Computed values

compound & symmetry & method & V/N [Å^3/atom] \\
\hline
Lu10CuAu & I4/mmm & HSE06 & 28 \\